In the lab, CdS (phase not stated) shows a density of 4.82 g/cm³ (single crystal, hexagonal, class 6mm). Within HSE06, orthorhombic CdS (Pmmn) is found to have a lattice constant a of 4.199 Å, a lattice constant b of 12.87 Å, a lattice constant c of 6.195 Å, a density of 4.299 g/cm³, a mean distance to the nearest neighbour of 2.533 Å and a shortest distance between two atoms of 2.521 Å. Within HSE06, tetragonal Cu7GaSi2 (I4/mmm) (remark: doubtful: it includes the strain energy of another functional's geometry) is found to have an energy of formation of 0.01 eV/atom. Within PBEsol, the (11-20) hexagonal B4FeTa surface (P6/mmm) (4.6 Å thick layer) is found to have a net moment of 0.17 μB/atom. Within r²SCAN, monoclinic CsO8P2Ta (C2/m) is found to have a lattice constant a of 8.741 Å, a lattice constant b of 5.245 Å and a lattice constant c of 8.884 Å. Within HSEsol+SOC, tetragonal Pd2Sc2Sn (P4/mbm) is found to have a volume of 18.4 Å³/atom. MgAuBiTe3 (P21/m) was studied in optB86b-vdW, where its density of states within about 0.4 eV of the Fermi level equals 0.235 states/eV per atom. monoclinic Ge2SbTe4 (C2/m) was studied in HSE06, where its density of states within about 0.2 eV of the Fermi level equals 0.362 states/eV per atom. Within r2SCAN+D3(BJ), triclinic Cl3FO6Te4 (P1) is found to have an energy of formation of -1.14 eV/atom. Within HSE06, an indium-on-silicon substitution (next to 9 Si, 4 Ti and 1 W) in orthorhombic Si8Ti3W (C222) (1 out of 16) (remark: doubtful: it includes the strain energy of another functional's geometry) is found to have a substitution energy of 1.78 eV. A cadmium-on-silicon substitution in tetragonal Pt2Si (1 out of 8) was studied in MACE-MPA-0 (machine-learned potential) (remark: doubtful: the cell's symmetry or starting geometry may have kept it from a lower structure), where its substitution energy equals 2.53 eV. A sulfur-on-selenium substitution in a sheet of BrCrSe (1 out of 12) was studied in PBEsol, where its substitution energy equals -0.38 eV. A (001) film of LiYbO2 (about 7 Å thick, with Fe for the outermost Yb) was studied in PBEsol (remark: doubtful), where its density of states within about 0.2 eV of the Fermi level equals 0.637 states/eV per atom and its spin polarisation near the Fermi level equals 84.54 %.